PBE0 run on monoclinic ZrO2 (P21/c), Al on Zr's site next to F on O's site finished: trap level Et − Ev (+/0) = 0.83 eV
r2SCAN with HSE06 band edges run on magnesium sulfate (No. 63), interstitial Li atom, growth conditions giving the lowest defect formation energy (remark: further charges may be stable) finished: formation energy (EF = Eg/2) = 1.02 eV
HSE run on thoreaulite (SnTa2O6), Sn interstitial finished: trap level Et − Ev (4+/2+) = 1.45 eV, trap depth Ec − Et (4+/2+) = 1.58 eV
r²SCAN run on distrontium rhodate (No. 139) finished: ΔHf = -2.21 eV/atom
DD-RSH-CAM run on Ba2CaC6O6N6 (No. 148), Ca vacancy defect (remark: further charges may be stable) finished: trap level Et − Ev (−/2−) = 1.98 eV, trap depth Ec − Et (−/2−) = 5.83 eV
r2SCAN+rVV10 with HSE06 band edges run on BaP4Te2 (No. 62), P vacancy defect, 4c site (0.38, 0.25, 0.12) (remark: further charges may be stable) finished: zero-phonon line (ZPL) for hole capture at q = -1 = 0.97 eV, lattice relaxation energy for hole capture by the -1 charge state = 0.49 eV, mean phonon energy of the q → q + 1 hole-capture transition with q = -1 = 13 meV, classical energy barrier for hole capture by multiphonon emission at charge -1 = 0.11 eV, emission peak energy for radiative hole capture in charge state -1 = 0.47 eV, emission linewidth at 300 K for hole capture by the -1 charge state = 0.38 eV
r2SCAN with HSE06 band edges run on La2GaN3 (C2/c), Ga on La's site, site 8f at 0.24 0.21 0.85, in equilibrium with the phases into which the crystal would decompose (remark: further charges may be stable) finished: E_f(q = +2, EF = E_VBM) = 2.58 eV, E_f(q = +1, EF = E_VBM) = 2.17 eV, E_f(q = 0, EF = E_VBM) = 2.23 eV, E_f(q = -1, EF = E_VBM) = 4.26 eV, E_f(q = -2, EF = E_VBM) = 6.33 eV, E_f(q = -3, EF = E_VBM) = 9.29 eV
r²SCAN run on Y6Ge3SeS2 (No. 12), neutral Ge vacancy defect, 4i, frac. coords. 0.33 0 0.67, μ_Ge at the Ge-rich limit finished: unrelaxed defect formation energy = 2.23 eV
r2SCAN+rVV10 with HSE06 band edges run on SnGeTe2 (R3m), Ga on Ge's site finished: N_unpaired (q = +1) = 0.00, N_unpaired (q = 0) = 1, N_unpaired (q = -1) = 0.00
r²SCAN run on LiIrB (No. 70), (0 0 1) face, outermost layer a half layer of Li, subsurface Ir finished: surface energy σ = 2.23 J m⁻²
r²SCAN run on LaZn2 (Imma), (101) surface, ending in half a plane of Zn over 2 Zn finished: work function Φ = 3.95 eV
r²SCAN run on A15 V3Si (Pm-3n), (100) surface, ending in half a plane of V over V2Si finished: outward relaxation of surface V atoms relative to the slab center = 0.03 angstrom
HSE run on monoclinic hafnium oxide, Ca-S pair (Ca_Hf–S_O) (remark: the host may rearrange around Ca_Hf–S_O(+6); Ca_Hf–S_O(+6) may not be converged; the host may rearrange around Ca_Hf(0); S_O(+8) may not be converged) finished: binding energy (> 0 is attractive) for Fermi level at the host's own trapped hole's level = 1.23 eV
r2SCAN+rVV10 with HSE06 band edges run on Cs3Pr2PmS6 (No. 12), Zr substituting for Pr, growth conditions giving the lowest defect formation energy (remark: further charges may be stable) finished: E_f(q = +1, EF = E_VBM) = -1.94 eV, E_f(q = 0, EF = E_VBM) = 0.70 eV, E_f(q = -1, EF = E_VBM) = 4.14 eV
r2SCAN+rVV10 run on TaSbS4 (No. 10) finished: monolayer work function = 5.49 eV, monolayer thickness excluding van der Waals radii = 2.87 angstrom, single-layer strain on separation from the parent crystal = 0.0 %, interlayer distance in the bulk crystal = 5.89 angstrom, shortest interlayer contact = 3.48 angstrom
r²SCAN run on Ca5MgZn2 (No. 140), (0 0 1) face, outermost layer a half layer of Mg, subsurface 2 Ca finished: outward relaxation of surface Mg atoms relative to the slab center = -0.28 angstrom
r2SCAN+rVV10 with HSE06 band edges run on GeSi2As3 (No. 12), O substituting for As, Wyckoff 4i, x = 0.33, y = 0, z = 0.33, growth conditions giving the defect its lowest formation energy finished: formation energy (EF = Eg/2) = 2.51 eV
r²SCAN run on La2Sc2Sn2O (No. 139), (1 0 3) face, outermost layer ScO, subsurface Sn finished: work function Φ = 3.16 eV
PBE0 run on HfSiO4 (I41/amd), P on Si's site next to a vacancy of Hf (remark: the host may rearrange around P_Si–v_Hf(+1); P_Si–v_Hf can rearrange into a lower defect) finished: binding energy (> 0 is attractive) for (P_Si–v_Hf)^+ from P_Si^+ + v_Hf^0 = 0.56 eV
r2SCAN with HSE06 band edges run on mullite-type Bi2Al4O9, Pb substituting for Bi, growth conditions giving the lowest defect formation energy finished: formation energy (EF = Eg/2) = 0.32 eV
HSE06 on a learned potential's paths run on Sr5NbN5 (No. 57), v_Sr migration, ion charge: 2, path: the easiest finished: E_mig = 1.02 eV
HSE run on SrSn2Se3 (No. 71), (0 0 1) face, outermost layer a half layer of SrSe, subsurface SnSe, from the bulk band edges finished: ionisation energy = 3.03 eV
r2SCAN+U run on double perovskite Ca2NiWO6, (1 0 -1) face, outermost layer O, subsurface O finished: outward relaxation of surface O atoms relative to the slab center = -0.04 angstrom
r²SCAN run on YRu3B2 (No. 191), (11-20) face, outermost layer a half layer of Ru, subsurface YRuB2 finished: directionally averaged tensile surface stress = 1.1 N/m
r²SCAN run on NbIr (P4/mmm), (101) surface, ending in NbIr over NbIr finished: work function Φ = 4.23 eV
r2SCAN with HSE06 band edges run on chalcopyrite copper gallium diselenide (No. 122), Tm substituting for Cu (remark: further charges may be stable; 4f levels left out) finished: trap level Et − Ev (2+/+) = 1.31 eV, trap depth Ec − Et (2+/+) = 0.04 eV, trap level Et − Ev (+/0) = 1.32 eV, trap depth Ec − Et (+/0) = 0.03 eV
r²SCAN run on schafarzikite-type zinc antimonite finished: dNN(Sb–O) = 1.95 angstrom, dNN(Zn–O) = 2.07 angstrom
r2SCAN+rVV10 run on C24H20N2O10Pb2 (No. 2) finished: distance to the convex hull = 161 meV/atom, atomisation energy per atom = 5.17 eV/atom, D_calc = 2.63 g/cc, energy of formation including the spin-orbit interaction = -0.403 eV/atom
r²SCAN run on TiFeRhAl (No. 216), (1 0 0) face, outermost layer TiAl, subsurface FeRh finished: work function Φ = 4.08 eV
r2SCAN with HSE06 band edges run on Ba2Y(CO3)2F3 (No. 60), O-on-F antisite, Wyckoff 8d, x = 0.09, y = 0.15, z = 0.58 (remark: further charges may be stable) finished: N_unpaired (q = 0) = 1, N_unpaired (q = -1) = 0.00
r²SCAN run on Gd0.625Lu0.375TaO4 (No. 13), random-alloy phase finished: ΔHf = -3.51 eV/atom
HSE run on AgTaS3 (Cmcm), Ag vacancy finished: trap level Et − Ev (0/−) = 0.02 eV, trap depth Ec − Et (0/−) = 0.36 eV